## ZnGa2SiN4 (I-42m, tetragonal)
PBEsol results
softest optical mode frequency at q = 0 (negative if unstable): 181.1 cm⁻¹
Tr(κL)/3 at 300 K: 71.03 W m⁻¹ K⁻¹
in-plane (⊥ c) lattice thermal conductivity at 300 K: 71.62 W m⁻¹ K⁻¹
c-axis component of the lattice thermal conductivity tensor at 300 K: 69.86 W m⁻¹ K⁻¹
direction-averaged lattice contribution to the thermal conductivity at 300 K with every element isotopically pure: 76.69 W m⁻¹ K⁻¹

## ordered Ga0.25Al0.75As (P-4m2, tetragonal)
PBEsol results
softest optical mode frequency at q = 0 (negative if unstable): 71.22 cm⁻¹
Tr(κL)/3 at 300 K: 38.28 W m⁻¹ K⁻¹
in-plane (⊥ c) lattice thermal conductivity at 300 K: 40.32 W m⁻¹ K⁻¹
c-axis component of the lattice thermal conductivity tensor at 300 K: 34.20 W m⁻¹ K⁻¹
direction-averaged lattice contribution to the thermal conductivity at 300 K with every element isotopically pure: 38.55 W m⁻¹ K⁻¹

## In2AlN3 (P-3m1), at 3 GPa
PBEsol results
softest optical mode frequency at q = 0 (negative if unstable): 116.8 cm⁻¹
Tr(κL)/3 at 300 K: 9.859 W m⁻¹ K⁻¹
in-plane (⊥ c) lattice thermal conductivity at 300 K: 9.465 W m⁻¹ K⁻¹
c-axis component of the lattice thermal conductivity tensor at 300 K: 10.65 W m⁻¹ K⁻¹
direction-averaged lattice contribution to the thermal conductivity at 300 K with every element isotopically pure: 9.868 W m⁻¹ K⁻¹

## GaAlB2N4 (R3m, rhombohedral), -0.5% (0001) biaxial strain
r2SCAN results
softest optical mode frequency at q = 0 (negative if unstable): 136.0 cm⁻¹
Tr(κL)/3 at 300 K: 27.01 W m⁻¹ K⁻¹
in-plane (⊥ c) lattice thermal conductivity at 300 K: 31.37 W m⁻¹ K⁻¹
direction-averaged lattice contribution to the thermal conductivity at 300 K with every element isotopically pure: 27.86 W m⁻¹ K⁻¹